{"formula": "one excess Nb atom in hydrogenated a-SiN at 20 at.% H", "case": "mean of per-cell minimum-energy sites", "xc": "DFT-r2SCAN", "remark": "not checked against measurements; the glass is a bond-switching model; the guest binds to a flaw of the glass in some cells; inside a band", "(4+/3+) transition level above the valence band [eV]": -0.29}
{"formula": "ordered Mg0.25Zn0.75Se", "sg": "P-43m, no. 215", "case": "substitutional Ge on the Se site, ordered alloy, at the chemical-potential limit that minimizes the defect formation energy, μ_Ge = 0 eV and μ_Se = -1.7 eV referenced to the elements", "xc": "r2SCAN with HSE06 band edges", "remark": "not checked against measurements", "defect formation energy of the +3 charge state for EF at the valence band edge [eV]": 0.59, "defect formation energy of the +2 charge state for EF at the valence band edge [eV]": 1.03, "defect formation energy of the +1 charge state for EF at the valence band edge [eV]": 1.67, "defect formation energy of the 0 charge state for EF at the valence band edge [eV]": 2.42, "defect formation energy of the -1 charge state for EF at the valence band edge [eV]": 3.92, "defect formation energy of the -2 charge state for EF at the valence band edge [eV]": 6.50}
{"formula": "alpha-aluminum oxide", "case": "Ta in an interstitial position, charge 0, spin 1/2, about C1 symmetry, nucleus: Ta with 6 O at 2.16 to 2.22 Å and 2 Al at 2.31 Å, part of the defect and with the most spin", "xc": "DFT-HSE06", "remark": "transition-metal guests' couplings missed their lab check; the orbital term is left out, and may be large; the isotropic part lacks core polarization; in a test radical the isotropic part was over 25% off the all-electron value", "¹⁸¹Ta anisotropic hyperfine parameter b (A∥ = a + 2b) [MHz]": 37.3}
{"formula": "amorphous In-Zn mixed oxide with a molar In-to-Zn ratio of 1:5", "case": "Zn atom (bonded to 4 O; to 3 O without the defect; 3.94 Å from the defect) at two interstitial H from a split H2 (charge 0; as one H on metal and a hydroxyl; the metals nearest to either H are Zn at 1.7 Å, Zn at 1.7 Å, Zn at 2.3 Å, Zn at 2.4 Å and Zn at 2.6 Å)", "xc": "LAK on r2SCAN geometries", "remark": "such values missed their lab check; a learned potential made the glass", "⁶⁷Zn C_Q [MHz]": 32.5}
{"formula": "H-Si(110) surface with each top Si atom singly terminated", "case": "etch step H2O2(g) → H2O (near the surface, with no covalent bond to it) + O (on the site's own Si and its neighbour Si), with the surface's Si-Si (the named bond) parted (the first reaction of H2O2 near the Si-Si chain bond of (*Si)(*SiH)2SiF), lateral cell size: 1.25 nm²", "xc": "HSE06-D3(BJ)//r2SCAN+rVV10 with a CCSD(T) cluster correction", "remark": "not checked against measurements", "adsorption energy of the pre-reaction complex (negative if exothermic) [eV]": -0.25, "energy change on forming the product from the separated reactants [eV]": -5.26}
{"formula": "gaseous Al2(NHtBu)2Cl4", "case": "of the crystal in space group P21/c, Z = 2 (primitive cell), hypothetical packing adopted from the Ga analogue", "xc": "rev-vdW-DF2", "lowest normal-mode frequency (harmonic) [cm⁻¹]": 11}
{"formula": "TaHCl4 + H2 → TaH2Cl3 + HCl (gas-phase protonolysis)", "xc": "r2SCAN-D4//ωB97X-D3(BJ)", "remark": "the same calculation in ωB97M-V missed its lab check on activation energies; the saddle lies below the separated products", "Δ‡H at 298 K (singlet PES, referenced to separated reactants) [kJ mol⁻¹]": 133.3}
{"formula": "amorphous In-Ga-Zn-O (In:Ga:Zn = 3:1:1)", "case": "O atom (bonded to 3 In and 1 Zn at 1.97 to 2.26 Å), quenched structure 5, no defects", "xc": "r2SCAN with semicore states", "remark": "such values missed their lab check; a learned potential made the glass; the sign means little, as η is near 1", "¹⁷O quadrupolar coupling constant C_Q [MHz]": -1.41}
{"formula": "freestanding 2H-WS2 (monolayer, 4% biaxial tensile strain) with one adsorbed Ni atom", "xc": "rev-vdW-DF2", "remark": "such values missed their lab check", "(+/0) donor level above the valence band [eV]": -0.26, "(+/0) donor level below the conduction band [eV]": 1.27, "(+1/0) transition level referenced to vacuum [eV]": -6.00}
{"formula": "rock-salt lead selenide", "case": "substitutional F on the Se site", "xc": "r2SCAN+rVV10 with HSE06 band edges", "remark": "a further charge may be stable; this method missed its lab check", "q_max (stable charge states) [e]": 1, "lower end of the stable charge-state range [e]": 0.00}
{"formula": "thermal TiSi2 ALD on Si-terminated C49-TiSi2(021) (a < c < b) using TiCl4/SiH3CH3 cycles", "case": "doses: 10 Pa for 2 s then 100 Pa for 10 s, with 5 s purges", "xc": "a mean-field microkinetic model on RPBE//rev-vdW-DF2 (worse than guessing on published processes)", "remark": "this model missed its lab check; saturation is unsure, as dense layers rebuild the surface; no growth of TiSi2, with solid SiC favoured; that may be false, as this functional puts deposition too far uphill; not yet steady", "net number of Si atoms deposited per unit area per cycle at 400 °C [atoms/nm²]": 0.022, "net number of Ti atoms deposited per unit area per cycle at 400 °C [atoms/nm²]": 0.00}
{"formula": "reaction Mo((CH3)3CN)2(N(CH3)2)2* → Mo((CH3)3CN)2(CH3NCH2)(N(CH3)2)* + H* on Si-terminated tetragonal MoSi2(112) precovered with 3.6 I per nm²", "case": "periodic surface cell of 1.65 square nanometres", "xc": "rev-vdW-DF2", "remark": "this method missed its lab check on clean surfaces' barriers; it binds differently on the clean surface", "ΔETS relative to the clean surface (gas-phase reference for both) [eV]": 0.74}
{"formula": "monoclinic hafnia", "sg": "P21/c, no. 14", "case": "complex formed by substitutional Sr on the Hf site and substitutional Ta on the Hf site, charge 0, spin 1/2, about C1 symmetry, nucleus: Hf with 7 O at 1.97 to 2.41 Å, 2.09 Å from the atom with the most spin", "xc": "r2SCAN on HSE06 geometries", "remark": "the isotropic part lacks core polarization", "Hf-177 isotropic HFCC [MHz]": -20.8, "dipolar ¹⁷⁷Hf hyperfine coupling constant T (A∥ = a_iso + 2T) [MHz]": -0.99}
{"formula": "Rh(cyclo[C(CH2)CHCHCHCH])(chd)* → Rh(chd)* + cyclo[C(CH2)CHCHCHCH]* on Rh(100)", "case": "chd: 1,3-cyclohexadiene", "xc": "harmonic transition-state theory on optB88-vdW//rev-vdW-DF2", "remark": "the same calculation in rev-vdW-DF2 missed its lab check on barriers; an adsorbate's ring lies on the surface, and has nearly left its metal", "log10 k_fwd (s⁻¹) at 200 °C": 10.3, "log10 k_fwd (s⁻¹) at 300 °C": 10.7, "log10 k_fwd (s⁻¹) at 400 °C": 10.9}
{"formula": "gaseous La(NEtMe)2(OH)", "case": "name: bis(ethylmethylamido)(hydroxo)lanthanum", "xc": "binary-encounter-Bethe (BEB) theory on G0W0 levels//ωB97X-D3(BJ)", "remark": "not checked against measurements", "maximum total electron-impact ionization cross section [Å²]": 32.7, "electron energy at the ionization cross section maximum [eV]": 72}
{"formula": "the reaction MoCp2Cl2* → MoCpCl2* + (Cp)* on Mo(110) precovered with 3.4 C2H5 per nm²", "case": "1.75 nm² cell", "xc": "harmonic transition-state theory on optB88-vdW//rev-vdW-DF2", "remark": "the same calculation in rev-vdW-DF2 missed its lab check on clean surfaces' barriers; any barrier to entering the layer is left out; only an estimate, as no saddle converged; may be too fast, as any rise to the separated fragments isn't counted", "log10 of the reactive sticking probability at 300 °C, assuming no blocking by the layer": 0.0}
{"formula": "amorphous In-Ga-Zn oxide (In:Ga:Zn = 4:2:3)", "case": "Ga atom (with a share of the trapped electrons; neighbours O at 1.90, 1.94 and 1.99 Å; nearest metal Zn at 2.68 Å; 1.66 Å from the defect) at an O vacancy holding one H (charge -1; as H on metal; the missing O was bonded to 1 In, 1 Ga and 2 Zn; nearest metals Zn at 1.6 Å, Ga at 1.7 Å, Zn at 2.0 Å, In at 2.6 Å and Zn at 3.2 Å)", "xc": "HSE06 on r2SCAN geometries", "remark": "such values missed their lab check; a learned potential made the glass; it may ionize in a larger cell; metals trap two of the electrons, and in HSE06 such forms are almost never as stable as charge +1", "NQCC C_Q for Ga-71 [MHz]": -16.4, "electric field gradient asymmetry parameter": 0.72}
{"formula": "amorphous In-Ga mixed oxide with a molar In-to-Ga ratio of 1:2", "case": "O atom (bonded to 1 In and 2 Ga; 2.84 Å from the defect) at an O vacancy (charge 0; the missing O was bonded to 2 In and 1 Ga; nearest metals Ga at 1.5 Å, In at 1.8 Å, In at 2.3 Å, Ga at 3.4 Å and Ga at 3.4 Å)", "xc": "HSE06 on r2SCAN geometries", "remark": "such values missed their lab check; a learned potential made the glass", "¹⁷O quadrupolar coupling constant C_Q [MHz]": 5.46}
{"formula": "4-atom In nanocluster on the (101) face of α-cristobalite SiO2 carrying 2.4 Me3SiO groups/nm² and 2.4 OH groups/nm²", "case": "lowest-energy isomer identified, without surface reaction", "xc": "r2SCAN+rVV10", "remark": "this method missed its lab check; may include a change of the surface itself; an atom lies within the surface", "cohesive energy per atom of the adsorbed cluster, including its bonding to the surface, vs. free atoms (positive = bound) [eV]": 1.44, "splitting energy into 2-atom + 2-atom adsorbed clusters [eV]": 1.85}
{"formula": "additional H atom in a-Ru37Ta37N26", "case": "single cell, most stable site, neighbours Ta 1.88, Ta 2.00, N 2.40 Å, no ZPE", "xc": "PBEsol on rescaled r2SCAN geometries", "remark": "not checked against measurements; a learned potential made the glass", "energy change per atom on dissolving from H2 gas into the most stable site [eV]": -0.53}
{"formula": "reconstructed OH-terminated amorphous InGaZnO4", "case": "recoil ejection of Zn from the surface, outward normal impulse on the zinc atom, bound to the surface via 4 oxygen neighbors and recessed 1.66 Å from the highest atom, recoil energy 14.99 eV, one trajectory in a 1.16 nm² cell at 0 K", "xc": "r2SCAN molecular dynamics", "remark": "a learned potential made the glass", "angle between the ZnO(OH) velocity and the surface normal at the moment of escape [deg]": 29, "in-plane translational energy of ZnO(OH) on leaving the surface [eV]": 0.45, "rovibrational kinetic energy of ZnO(OH) as it clears the surface [eV]": 2.27, "kinetic energy Ek of the slab as the ZnO(OH) comes free of the surface [eV]": 1.89, "displacement of the most displaced slab atom as the departing ZnO(OH) clears the surface [Å]": 2.17}
{"formula": "gas-phase dissociation Mg(SiMe3)Cl⁺ → Mg(SiMe3) + Cl⁺", "xc": "ωB97M-V//ωB97X-D3(BJ)", "remark": "not checked against measurements", "dissociation energy at 0 K [eV]": 9.94}
{"formula": "the reaction Al(N(CH3)2)3Br* → Al(N(CH3)2)3* + Br* on Al-terminated D023-ZrAl3(110)", "xc": "optB88-vdW//rev-vdW-DF2", "remark": "this method puts whole depositions too far uphill", "surface reaction energy ΔE, each adsorbate in its own cell [eV]": -0.45}
{"formula": "amorphous In-Ga-Zn-O (In:Ga:Zn = 1:3:6)", "case": "Ga atom (with a share of the trapped electrons; neighbours O at 1.89, 1.92 and 1.96 Å; nearest metal Zn at 2.56 Å; 1.62 Å from the defect) at an O vacancy (charge 0; the missing O was bonded to 1 Ga and 2 Zn; nearest metals Zn at 1.3 Å, Ga at 1.6 Å, Ga at 2.8 Å, Zn at 2.9 Å and Zn at 3.4 Å)", "xc": "HSE06 on r2SCAN geometries", "remark": "such values missed their lab check; a learned potential made the glass", "NQCC C_Q for Ga-71 [MHz]": -26.0, "electric field gradient asymmetry parameter": 0.28}